First-principles data

Compound	Symmetry	Case	Functional	Electron affinity χ [eV]	observed
beryllium hypophosphite(104) surface	P41212	H-terminated, with H4O beneath, from the bulk band edges	r2SCAN+rVV10	0.8	-
iron(III) niobate(010) surface	C2/m	terminated by half a plane of FeNbO4, with FeNbO4 beneath, from the bulk band edges	DFT-HSE06	4.0	-
Ba2Cu2CoO2S2(001) surface	I4/mmm	terminated by half a plane of Cu, with S beneath, from the bulk band edges	DFT-r2SCAN	4.1	-
beta-strontium orthosilicate(10-1) surface	P21/c	terminated by 2 O, with O beneath, from the bulk band edges	DFT-r2SCAN	0.3	-
SrCaMo2O8(101) surface	I-4m2	O-terminated, with MoO and 2 O beneath, from the bulk band edges	DFT-r2SCAN	5.1	-
copper indium sulfide(110) surface	Pna21	CuS-terminated, with S beneath, from the bulk band edges	DFT-r2SCAN	5.1	CuInS2 (chalcopyrite, I-42d): electron affinity = 4.04 eV
diamond-cubic germanium(100) surface	-	Ge-terminated, with Ge beneath, from the bulk band edges	DFT-HSE06	3.9	Ge (diamond, Fd-3m): electron affinity = 4.13 eV (298 K)
C8H16FeN4Na2O4S2(100) surface	P21/c	terminated by H0.5O0.5 (out of HON), with 0.5 H (out of 2 H), half a plane of Na, 1.5 H (out of 2 H), H0.5O0.5N (out of HON) and H beneath, from the bulk band edges	r2SCAN+rVV10	1.9	-
Li4UO5	I4/m	(101) surface, ending in Li over O, from the bulk band edges	DFT-r2SCAN	2.9	-
BaNb2O3(PO4)2	R-3c	(0001) surface, ending in half a plane of Ba over O, from the bulk band edges	DFT-r2SCAN	2.3	-
pyrochlore yttrium dititanate(100) surface	-	terminated by half a plane of Y2Ti2, with O beneath, from the bulk band edges	DFT-HSE06	3.0	-
BaGa(BO3)F2(10-10) surface	P63/m	terminated by half a plane of Ba, with O beneath, from the bulk band edges	DFT-r2SCAN	0.4	-
Bi2Cu2O2TeSe(101) surface	P4mm	Te-terminated, with O beneath, from the bulk band edges	DFT-HSE06	4.6	-
Ag2InGaS4(102) surface	I-4	Ag2InGaS3-terminated, with S beneath, from the bulk band edges	DFT-HSE06	4.7	-
Cd2TeSe	P-4m2	(112) surface, ending in Cd over CdTeSe, from the bulk band edges	r2SCAN+rVV10	4.7	-
YBiCu2O2S2(100) surface	P4mm	BiCuOS-terminated, with YCuOS beneath, from the bulk band edges	DFT-HSE06	3.3	-
NbVO5	P4/nmm	(101) surface, ending in O over O and O, from the bulk band edges	DFT-HSE06	6.4	-
Ca6GeO8(100) surface	Fm-3m	O-terminated, with Ca4O2 beneath, from the bulk band edges	DFT-r2SCAN	1.3	-
rhombohedral K2Sn2O3	R-3m	(01-12) surface, ending in Sn2O2 over K2O, from the bulk band edges	DFT-r2SCAN	2.2	-
SnGeS3(100) surface	P21/c	S-terminated, with Ge beneath, from the bulk band edges	r2SCAN+rVV10	4.0	-
SiSeS(100) surface	C2/m	Se-terminated, with S beneath, from the bulk band edges	r2SCAN+rVV10	3.6	-
Ca5P3H(10-11) surface	P63/mcm	terminated by half a plane of Ca2H, with P beneath, from the bulk band edges	DFT-HSE06	1.9	-
SrCaCrF7(100) surface	Pnma	F-terminated, with CaF4 beneath, from the bulk band edges	r2SCAN+U	3.2	-
SrMg2Ga2N4(010) surface	Cm	SrMg2Ga2N4-terminated, with SrMg2Ga2N4 beneath, from the bulk band edges	DFT-HSE06	1.9	-
potassium pentafluoroantimonate(III)	Cmcm	(001) slab, terminated by 2 F, with K2SbF beneath, from the bulk band edges	DFT-r2SCAN	1.5	-
AgMg2AlTe4(110) surface	I-42m	AgAlTe2-terminated, with Te beneath, from the bulk band edges	r2SCAN+rVV10	3.5	-
Y2Bi2O7(10-1) surface	P21	O-terminated, with Bi beneath, from the bulk band edges	DFT-r2SCAN	3.6	-
Ba2Ge2Te5	Pna21	(100) surface, ending in 2 Te over Ba, from the bulk band edges	DFT-HSE06	3.3	-
cubic perovskite strontium titanate(100) surface	-	terminated by half a plane of TiO2, with SrO beneath, from the bulk band edges	DFT-HSE06	3.1	SrTiO3 (Pm-3m): electron affinity = 3.9 eV
cubic cesium germanium bromide(221) surface	Pm-3m	GeBr2-terminated, with CsBr beneath, from the bulk band edges	r2SCAN+rVV10	4.1	-
yttrium borate(100) surface	Cmcm	O-terminated, with B beneath, from the bulk band edges	DFT-HSE06	0.2	-
CuNb2O6	Pbcn	(100) surface, ending in half a plane of Cu over O, from the bulk band edges	DFT-r2SCAN	5.5	-